Simulation summary

| Formula | Space group | Functional | Transverse acoustic velocity vT in polycrystalline form [km s⁻¹] | θD^el [K] |
|---|---|---|---|---|
| rhombohedral Mg3ZnGe2O8 | R-3m | rigid-ion Morse (force field) | 4.267 | 651.4 |